DFT results

When AlB2-type NbB2 is calculated with r2SCAN + spin-orbit coupling + Boltzmann transport (remark: the same calculation in r2SCAN missed its lab check), the electron-phonon resistivity at 373 K along [100] is 13.5 μΩ-cm, the phonon-limited electrical resistivity along c at 373 K is 13.2 μΩ-cm and the orientationally averaged phonon-limited resistivity at 373 K is 13.4 μΩ-cm. When V_O defect in the interface region of HfO2 on Si(001) (6.5 Å into the amorphous HfO2 from interface 1, the upper (001) face of Si against HfO2, at a site bonded to 3 Hf) is calculated with DFT-r2SCAN (remark: one site in one model; a lower structure may be missing; the same calculation in HSE06 missed its lab check), the E(+2/+1) − E_V, with E_V of Si is 0.60 eV. We ran DFT-HSE06 on B on Si's site next to interstitial H in α-quartz SiO2 (P3221) (charge -1, spin 1/2, about C1 symmetry, nucleus: Si with 4 O at 1.58 to 1.63 Å, 2.37 Å from the atom with the most spin) (remark: this charge is never the stable one; the isotropic part lacks core polarization) and found that its ²⁹Si A-tensor principal component of least magnitude is 5.40 MHz, its ²⁹Si A-tensor principal component of second-largest magnitude is 6.83 MHz and its ²⁹Si A-tensor eigenvalue of greatest magnitude is 7.01 MHz. When interstitial H in amorphous In-Ga-Zn-O with an In:Ga:Zn atomic ratio of 1:3:2 (charge -1, as a hydroxyl whose O is bonded to Ga at 1.85 Å, Zn at 2.00 Å, with the next O 1.83 Å from H) is calculated with DFT-r2SCAN (remark: a learned potential made the glass; this method's wavenumbers just missed their lab check), the harmonic O-H stretching frequency is 3364 1/cm, the O–H distance is 0.983 angstrom and the Q_B(H) is 0.62 e. When the reaction CH2CHCO* + O* → CHCHCO* + OH* on the Rh(111) surface is calculated with RPBE//rev-vdW-DF2, the activation energy relative to the separately adsorbed reactants is 1.51 eV. When W(110) with adsorbed SiH3N(CH3)2 is calculated with r2SCAN+rVV10//rev-vdW-DF2 (remark: the same calculation in rev-vdW-DF2 missed its lab check), the adsorption energy E_ads (negative = bound) is -3.77 eV and the energy of formation from CH4(g), NH3(g), SiH4(g) and H2(g) is -1.91 eV. We ran ωB97M-V without VV10//ωB97X-D3(BJ) on gaseous Co(SiH3)(CO)3 (name: tricarbonyl(silyl)cobalt) and found that its net dipole moment is 1.41 D. We ran detailed balance with unit sticking on rev-vdW-DF2 on SiBr4 on the Si-terminated C49-TiSi2(021) surface (a < c < b) (remark: this method missed its lab check on binding energies) and found that its log10 of the desorption rate constant in s⁻¹ at 200 °C is 12.4, its log10 of the desorption rate constant in s⁻¹ at 300 °C is 13.1 and its log10 of the desorption rate constant in s⁻¹ at 400 °C is 13.5. We ran HSE06 on r2SCAN geometries on Se on As's site at the antiphase boundary on (110) in AlAs (F-43m) (after sliding sideways from the ideal structure, charge +1) (remark: not checked against measurements) and found that its segregation energy at the site closest to the fault plane (negative = bound) is 0.452 eV and its E_seg at the most stable site near the fault, negative for binding is -0.058 eV. When the aqueous cleavage of the P-O bond of PO(OH)2-OSi(OH)3 (a cluster model of phosphosilicate glass) by HF with H3O⁺ (3 further explicit waters, etchant at 1 mol/L, its parts already together, associative path) is calculated with r2SCAN-D4/SMD//B3LYP-D4 (remark: this method missed its lab check), the Gibbs energy of activation at 25 °C taken as the largest increase from the reactants or any preceding minimum is 87.0 kJ mol⁻¹ and the log10(k_Eyring/s⁻¹) per bond at 25 °C with 1 mol/L pre-associated etchant is -2.5. When the reaction CH2C(O)CHNCH* → CH2C(O)CHNC* + H* on Cu(111) is calculated with rev-vdW-DF2 (remark: not checked against measurements), the reaction energy E_rxn, non-interacting separate adsorbates is 0.16 eV. When Mo(110) with adsorbed CH2CHCCH is calculated with detailed balance with unit sticking on RPBE//rev-vdW-DF2 (remark: the same calculation in rev-vdW-DF2 missed its lab check on binding energies), the log10 of the desorption rate constant in s⁻¹ at 200 °C is -19.2, the log10 of the desorption rate constant in s⁻¹ at 300 °C is -12.5 and the log10 of the desorption rate constant in s⁻¹ at 400 °C is -7.8. When the reaction Si2H6(g) + H* → SiH3* + SiH4(g) (exchange with a surface group; the molecule's Si atom gives one of its own H atoms to the leaving group, and takes the surface's) at a surface Ge atom next to Si on H-terminated Si(001)-(2×1) (2.36 nm² cell) is calculated with HSE06-D3(BJ)//r2SCAN+rVV10 (remark: not checked against measurements; a higher saddle may lie on the way), the activation energy from the adsorbed state is 1.95 eV, the TS energy vs. separated reactants is 1.42 eV, the E_a,rev (from an intermediate) is 2.24 eV and the max(E_j − E_i) over all states i and later states j of the reaction path, including the desorbed state is 1.95 eV. When a Ga dangling bond back-bonded to three N atoms near the SiO2/GaN(1-100) interface (0.7 Å into the GaN from interface 2) is calculated with DFT-r2SCAN (remark: one site in one model; shallow levels aren't counted), the lowest-energy charge state with the Fermi level at the GaN valence band edge is 1 e and the stable defect charge state at E_F = E_C of GaN is 0.00 e. We ran PBE0-D3(BJ)//ωB97X-D3(BJ) on the gas-phase dissociative electron attachment e⁻ + Al(NEt2)3 → Al(NEt2)2⁻ + NEt2 (remark: not checked against measurements) and found that its thermodynamic threshold (T = 0 K) is 2.63 eV. When the reaction Al(C2H5)Cl* → AlCl* + C2H5* on Al/Co-terminated CoAl(110) is calculated with r2SCAN+rVV10//rev-vdW-DF2 (remark: this method puts whole depositions too far uphill; the slab's lower magnetic state isn't used), the reaction energy E_rxn, non-interacting separate adsorbates is -0.27 eV. When GaCl3 adsorbed on hydroxylated monoclinic HfO2(-111), with 2.3 terminal OH and 2.3 bridging OH per nm² (coverage 0.76 per nm², intact) is calculated with r2SCAN+rVV10, the shortest interfacial Cl-Hf bond, adsorbate Cl to substrate Hf is 2.74 angstrom, the shortest interfacial Ga-O bond, adsorbate Ga to substrate O is 1.86 angstrom and the largest Δd(Ga-Cl) on adsorption is 0.126 angstrom. We ran rev-vdW-DF2 on Ti(CH3CH(CH3)O)4(ad) → Ti(CH3CH(CH3)O)3(ad) + CH3CH(CH3)O(ad) on Al3Ti(110) (Al-terminated) and found that its length of the breaking Ti-O bond in the transition state is 2.98 angstrom, its magnitude of the imaginary vibrational wavenumber at the saddle point, slab kept rigid is 153 1/cm, its net adsorbate charge at the transition state from Bader analysis is -2.11 e and its zero-point energy contribution to the forward activation barrier is -0.04 eV. When Cu_{Li} in ferroelectric NbLiO3 is calculated with DFT-HSE06 (remark: a charge may not be stable; the carriers may be the host's own; a further charge may be stable; this method missed its lab check), the highest stable charge state is 4 e. We ran a collision-limit estimate on PBE0-D3(BJ) on the gas-phase reaction BiH2(NH2) → BiH2 + NH2 (remark: not checked against measurements) and found that its maximum possible log10 k∞ at 200 °C, k∞ in s⁻¹ is -5.7, its maximum possible log10 k∞ at 300 °C, k∞ in s⁻¹ is -1.7 and its maximum possible log10 k∞ at 400 °C, k∞ in s⁻¹ is 1.1. When Ru(c-CCHCHCHCH)* → Ru* + c-CCHCHCHCH* on Ru(10-11) is calculated with RPBE//rev-vdW-DF2 (remark: this method puts whole depositions too far uphill), the reaction energy E_rxn, non-interacting separate adsorbates is 0.01 eV. When gaseous Ir(MeCp)(chd) (name: (1,3-cyclohexadiene)(methylcyclopentadienyl)iridium) is calculated with binary-encounter-Bethe (BEB) theory on Hartree-Fock orbitals with an ωB97M-V threshold (remark: not checked against measurements; Hartree-Fock's electronic state may differ from DFT's), the maximum of the total ionization cross section σ_ion(E) for electron collisions is 33.6 Å² and the electron impact energy at maximum σ_ion is 74 eV. When a Zn atom (bonded to 3 O; to 4 O without the defect; 2.49 Å from the defect) at an O vacancy (charge 0; the missing O was bonded to 4 Zn; nearest metals Zn at 1.4 Å, Zn at 1.7 Å, Zn at 2.1 Å, Zn at 2.5 Å and Zn at 3.6 Å) in amorphous In-Zn-O with In:Zn = 1:5 is calculated with LAK on r2SCAN geometries (remark: such values missed their lab check; a learned potential made the glass), the C_Q (e²qQ/h) of ⁶⁷Zn is 47.6 MHz. When a C atom (bonded to 3 H and N; one of 2 alike) of intact adsorbed SiMe3(NMe2) on bare TiN(100) (coverage 0.86 per nm²) is calculated with r2SCAN ΔSCF on r2SCAN+rVV10 geometries (remark: not checked against measurements), the C 1s core-level shift in the initial-state approximation, referenced to C bonded to 3 H and N in gaseous Me3SiNMe2 and vacuum-aligned by adding the adsorbate-free surface's work function is 0.84 eV.